DFT results

| Crystal | Space group | System | Method | Remark | Result |
|---|---|---|---|---|---|
| MoSe₂ | - | freestanding sheet, two layers, turned 180°, Se over Se | PET-OMAD-S+D3(BJ) (machine-learned potential) | - | interlayer binding energy E_b of the two sheets 0.580 J/m^2 |
| tetragonal Al₂CoIr | P4/mmm | - | GGA-PBE | doubtful | largest single-site spin moment (m_max) 0.096 Bohr magnetons |
| tetragonal BaO₆SnSrTi | P4mm | 1 + 1 superlattice | PBEsol+U | doubtful | average electron effective mass 0.43 m_0 |
| ZrNbCN | P4/nmm | 2 + 2 superlattice | GGA-PBEsol | - | volume 11.4 Å^3/atom |